ScZnVO4 (space group #74), neutral Sc-on-vanadium antisite, 28-atom supercell, elemental reference states
functional: DFT-r2SCAN
remark: doubtful: the reference from which the result counts may be unsound
defect formation enthalpy ΔH_f: -2.88 eV

HfZrSSe3 (space group #164), substitutional Bi on the Hf site, 1 out of 8
functional: PET-OMat-S+D3(BJ) (machine-learned potential)
substitution energy: 4.22 eV

(010) Ca2ZrO4 surface (space group #55), 19.6 Å thin film
functional: r2SCAN+D3(BJ)-ATM
ionization energy: 5.07 eV

Pb6S5Te (space group C2/m), neutral Pb vacancy (site 1 of 2), 36-atom cell, from the pure elements
functional: PET-MAD-S 1.6 (machine-learned potential)
defect formation enthalpy ΔH_f: 1.55 eV

barium iridium trioxide (BaIrO3) (space group #186), (11-20) face, 11.4 Å thin film
functional: TASK
average DOS within approximately ±0.2 eV of the Fermi level: 0.439 states/eV per atom

ordered Cd0.75Hg0.25Te (space group #115), substitutional Se on the Te site (next to 2 Cd and 2 Hg), with 12.5% selenium
functional: LAK
calculated largest gap near E_F: 0.778 eV
calculated ε(lowest unoccupied) − ε(highest occupied): 0.778 eV
measured: Cd0.75Hg0.25Te (alloy, F-43m): optical gap 1.15 eV (film, electrodeposited as x = 0.72, annealed at 300 C with Hg loss, optical absorption)

MnCu3Al4 (space group #123)
functional: DFT-PBEsol
average DOS within approximately ±0.2 eV of the Fermi level: 0.375 states/eV per atom
spin polarization P close to the Fermi level: -38.96 %
Hill shear modulus: 63.63 GPa
Young's modulus (Voigt–Reuss–Hill average): 165.8 GPa
single-crystal elastic constant C11: 189.1 GPa
single-crystal elastic constant C12: 123.8 GPa

TiZr2TaSe8 (space group C2/m), neutral Se vacancy (site 3 of 4), 24-atom cell
functional: r2SCAN+D3(BJ)
average outward relaxation of the first-neighbor shell around the defect: 0.383 angstrom
largest host-atom relaxation distance: 0.507 angstrom

LaTi2Ir2 (space group #139), neutral Ir-on-Ti antisite, 25-atom supercell
functional: DFT-r2SCAN
average outward relaxation of the first-neighbor shell around the defect: 0.139 angstrom
largest host-atom relaxation distance: 0.141 angstrom

CuGe3As4 (space group #31), substitutional Ga on the As site (site 1 of 3), 1 out of 16
functional: DFT-r2SCAN
average DOS within approximately ±0.4 eV of the Fermi level: 0.286 states/eV per atom

Rh5Ga2Ge (space group #55), neutral missing Ga atom, 32-atom supercell, elemental reference states
functional: DFT-r2SCAN
defect formation enthalpy ΔH_f: 3.24 eV

Co6Ni3Cu (space group Amm2)
functional: SevenNet-0 (machine-learned potential)
cell volume per atom: 11.0 Å³/atom

ordered MgS0.25Te0.75 (space group #31), substitutional Sb on the Mg site (site 3 of 3), 1 out of 16
functional: TM
cell spin magnetic moment: 1 Bohr magnetons
max. atomic spin moment m_s: 0.288 Bohr magnetons

SrPb5Te6 (space group #162)
functional: SevenNet-l3i5 (machine-learned potential)
enthalpy of formation: -0.60 eV per atom

L12-ordered Fe3Pt, substitutional Sn on the Fe site, 1 out of 24
functional: PET-OMat-S (machine-learned potential)
substitution energy: 0.02 eV

YSc2AlC (space group #123), substitutional Lu on the Y site, 1 out of 8
functional: optB88-vdW
remark: doubtful: the average over energy may be far from the value at the Fermi level itself, and can even change the other way
average DOS within approximately ±0.4 eV of the Fermi level: 0.428 states/eV per atom

CrTe2I (space group #12), neutral missing Cr atom, 24-atom supercell
functional: DFT (LDA)
remark: doubtful: the moment doesn't fit the electron count, so bands are partly filled on this k-mesh
cell spin magnetic moment: 12.14 Bohr magnetons
max. atomic spin moment m_s: 3.459 Bohr magnetons

ZrMoSe4 (space group #8), ultrathin sheet, 2-layer stack
functional: rVV10
remark: doubtful
electron affinity (EA): 5.68 eV

(110) In2V2O7 surface (space group #12), 10.3 Å thin film
functional: DFT-r2SCAN
specific surface energy: 1.11 J/m2

MgSiPAs (space group #24), substitutional Te on the As site, 1 out of 10
functional: vdW-DF-cx
remark: doubtful: it includes the strain energy of another functional's geometry
substitution energy: 1.12 eV

TeSe2 (space group #166), ultrathin sheet, 3-layer stack
functional: rVV10
energy of cleavage: 0.46 J/m2

(100) Sr2Ag2In surface (space group #15), 10.2 Å thin film
functional: DFT-r2SCAN
average DOS within approximately ±0.2 eV of the Fermi level: 0.575 states/eV per atom

PtAg (space group #129)
functional: DFT-r2SCAN
a: 2.788 angstrom
c lattice constant: 8.301 angstrom
mass per unit volume: 15.59 g cm⁻³
avg. NN distance r_NN: 2.788 angstrom
minimum atomic pair distance r_min: 2.788 angstrom

(100) Fe4CoPt3 surface (space group #139), 5.6 Å thin film
functional: DFT-r2SCAN
work function φ: 4.82 eV